Calculated properties

When 3C-SiC (F-43m) (-0.75% uniaxial strain along [110]) is calculated with GFN1-xTB (tight binding), the harmonic mean of the directional hole effective masses is 0.726 m₀, the E(ε) − E(0) is 0.695 meV atom⁻¹ and the applied uniaxial stress (σ > 0 for tension) is -2.663 GPa. In experiments on unstrained SiC (3C, F-43m), the hole mass is 0.45 m_e. We ran GGA-PBEsol on sinoite (N2OSi2) (uniaxial strain ε = +2.4% along [100]) and found that its harmonic mean of the directional hole effective masses is 1.755 m₀. We ran r²SCAN on ordered Sc0.5In0.5N (R-3m, no. 166) and found that its harmonic mean of the directional hole effective masses is 0.424 m₀. We ran GGA-PBE on ordered Sn0.1Si0.9 (I-4, no. 82) and found that its harmonic mean of the directional hole effective masses is 0.208 m₀. We ran PW91 on rutile TiO2 (P42/mnm) and found that its harmonic mean of the directional hole effective masses is 3.563 m₀. As measured, TiO2 (anatase, I41/amd) has a hole mass of 0.8 m_e (298 K). We ran vdW-DF-C09 on In4SSeTe2 (P3m1, no. 156) (-0.75% biaxial strain parallel to (0001)) (remark: doubtful: the gap is so narrow that the bands may be inverted) and found that its harmonic mean of the directional hole effective masses is 0.081 m₀. We ran GGA-PBE on LaYSc2O6 (Fm-3m) (on the lattice of LaYAl2O6) and found that its harmonic mean of the directional hole effective masses is 0.656 m₀. We ran r²SCAN on HgZn7SeTe7 (Pm) (-2% uniaxial strain along [001]) and found that its harmonic mean of the directional hole effective masses is 0.273 m₀, its E(ε) − E(0) is 3.149 meV atom⁻¹ and its applied uniaxial stress (σ > 0 for tension) is -1.750 GPa.